Computed values

Task: estimate the HSE06 result for the (0 0 1) surface of lanthanum oxytelluride (La2O2Te) in I4/mmm (a half layer of Te termination above La, from the bulk band edges).
Answer: ionization energy 6.4 eV

Task: estimate the r2SCAN result for interstitial Be diffusion in ordered zinc blende Si0.5Ge0.5 (q=+2).
Answer: ΔE_m for 3D migration 0.08 eV

Task: estimate the r²SCAN+rVV10 with HSE06 band edges result for As vacancy in AsSe2 in C2 (site 4c at 0.18 0.91 0.06, in the growth that favours it most) (remark: From another starting structure this defect rearranged the whole cell, so a lower form exists, its energies are upper limits, and its levels may be wrong).
Answer: energy of formation for net charge +1 with the electron chemical potential at the VBM 0.49 eV, energy of formation for net charge 0 with the electron chemical potential at the VBM 1.53 eV and energy of formation for net charge -1 with the electron chemical potential at the VBM 1.86 eV

Task: estimate the r2SCAN result for a dilute Sc solute in Ca2RuO4 in P21/c (remark: it replaces Ru; with a chemical potential of -0.4 eV for the replaced atom).
Answer: heat of solution with respect to the pure elemental solute -7.02 eV

Task: estimate the r2SCAN result for the (1 1 1) surface of YMgNi4 in F-43m (Mg termination above 3 Ni).
Answer: work function 3.1 eV

Task: estimate the HSE06 result for the (011) surface of La3Gd5O12 in I212121 (ending in O over GdO2 and 2 La, from the bulk band edges).
Answer: ionization energy 5.2 eV

Q: What does r2SCAN give for a neutral Al-site vacancy (VAl) in SrAlGe in P-6m2 (μ_Al at the Al-rich limit)?
A: The E_form is 0.4 eV.

Q: What does r2SCAN give for the (001) surface of AgAuF4 in I4/mcm (ending in half a plane of Ag over 2 F, from the bulk band edges)?
A: The ionization energy is 5.9 eV.

Task: estimate the r2SCAN result for the (1 0 1) surface of CaPdBN in P4/nmm (Ca termination above Pd).
Answer: surface energy per unit area 1.4 J m-2

Q: What does r²SCAN with HSE06 band edges give for V on Zr's site in ZnZrNb2O8 in P2 (remark: further charges may be stable)?
A: The unpaired electron number in the q = +1 state is 0.00, the unpaired electron number in the q = 0 state is 1, the unpaired electron number in the q = -1 state is 2 and the unpaired electron number in the q = -2 state is 3.

Q: What does r2SCAN give for the (1 3 0) surface of SrLaGa3 in Cmcm (Sr termination above La)?
A: The work function is 2.3 eV.

Task: estimate the r2SCAN result for the (1 0 0) surface of Cd2Si2AsP3 in C2 (a half layer of AsP termination above CdSi).
Answer: average surface energy 0.99 J m-2, occupied surface-state energy referenced to the valence band top 0.23 eV, depth of empty surface states below the conduction band minimum 0.43 eV and directionally averaged mean tensile surface stress f 1.5 N/m

Q: What does r2SCAN give for the (1 0 0) surface of Sc5MgCo4 in P4/mmm (MgCo3 (out of MgCo4) termination above 5 Sc)?
A: The work function is 3.9 eV.

Q: What does r²SCAN+rVV10 give for the (1 0 0) surface of Ba3Ga2Sb4 in C2/m (Sb termination above Ga)?
A: The work function is 4.3 eV.

Task: estimate the r²SCAN with HSE06 band edges result for a H interstitial (H_i) in SrBi6O4(PO4)4 in P-1.
Answer: (1+/1-) level relative to the valence band maximum 3.61 eV and (1+/1-) level's depth below the conduction band minimum 1.32 eV

Q: What does r²SCAN+rVV10 with HSE06 band edges give for Se vacancy in Cd4TeSe2S in I-42m (remark: further charges may be stable)?
A: The (2+/0) level relative to the valence band maximum is 0.86 eV and the (2+/0) level's depth below the conduction band minimum is 0.69 eV.